Simulation summary

| crystal | space group | system | functional | remark | result |
|---|---|---|---|---|---|
| BaNO3Cl(101) surface | Pnma | terminated by Cl over Ba, from the bulk band edges | DFT-r2SCAN | - | electron affinity 3.8 eV |
| monoclinic ZrO2 | P21/c | Hf on Zr's site next to La on Zr's site | DFT-r2SCAN | the host may rearrange around Hf_Zr–La_Zr(+1); the host may rearrange around La_Zr(+1) | association energy (Hf_Zr^{0} + La_Zr^{1+} ⇌ (Hf_Zr–La_Zr)^{1+}, energy cost of separating the pair) 0.03 eV |